| crystal | space group | system | functional | remark | result |
|---|---|---|---|---|---|
| Br5ClCs2Pu | #8 | - | r²SCAN | - | largest spin moment on one atom 4.430 μB |
| ordered Na0.25K0.75Br | #65 | - | MACE-MPA-0 (machine-learned potential) | - | bulk modulus 16 GPa |
| NbTa2 | #139 | - | GGA-PBEsol | - | density of states within about 0.2 eV of the Fermi level 1.342 states/eV per atom; mean Fermi velocity 5.059 10⁵ m/s; shear modulus (Hill average) 58.75 GPa; Young's modulus (Hill average) 160.5 GPa; elastic constant C11 285.5 GPa; elastic constant C12 152.3 GPa |
| ordered PbS0.6Se0.4 | #12 | - | r2SCAN+rVV10 | - | calculated smallest direct gap 0.579 eV |
| ordered Sn0.6Ge0.4S2 | #164 | lattice fixed to that of Sn3Ge2Se10 | LDA | - | density of states within about 0.4 eV of the Fermi level 0.223 states/eV per atom |
| CsRbSr2Bi2 | P4mm | - | r²SCAN | - | electron effective mass 0.19 m_e |
| ordered In0.25Al0.75P0.25Sb0.75 | #160 | under uniaxial strain of -2% in the [11-20] direction | PET-OMAD-S+D3(BJ) (machine-learned potential) | - | volume 27.0 Å³/atom |
| TiAlCu2 | P4/nmm | on the lattice of TiNiCu2 | r²SCAN | - | density of states within about 0.2 eV of the Fermi level 0.479 states/eV per atom |
| CaMg5As4 | P-3m1 | -4.5% biaxial strain in the (10-10) plane | MACE-MPA-0 (machine-learned potential) | - | energy relative to the unstrained cell 26.75 meV/atom; mean in-plane stress, positive in tension -4.481 GPa |
| ordered YP0.75Sb0.25 | #65 | - | GGA-PBEsol | without LO-TO splitting | highest zone-center phonon 297 cm-1 |
| Al2MnV | #216 | - | PET-OMat-S (machine-learned potential) | - | shear modulus (Hill average) 53.85 GPa; Young's modulus (Hill average) 143.8 GPa; elastic constant C11 182.5 GPa; elastic constant C12 126.3 GPa; elastic constant C44 83.13 GPa; Poisson's ratio (Hill average) 0.335 |
| InLaN5Sc3 | #44 | lattice fixed to that of YSc3InN5 | GGA-PBEsol | doubtful: the gap is so narrow that the bands may be crossed or inverted | calculated band gap 0.05 eV |
| Mg4ScAg | P4/mmm | - | TM | - | volume 20.7 Å³/atom |
| L12-ordered CoPt3 | - | biaxial ε∥ = +1.5%, (001) plane | MEAM (force field) | - | energy relative to the unstrained cell 4.457 meV/atom; mean in-plane stress, positive in tension 3.197 GPa |
| AlFeHfRu | #216 | - | optB86b-vdW | without LO-TO splitting | highest zone-center phonon 302 cm-1 |
| SrCa3Sb4N4 | Cm | - | PET-OMAD-S (machine-learned potential) | - | volume 20.9 Å³/atom |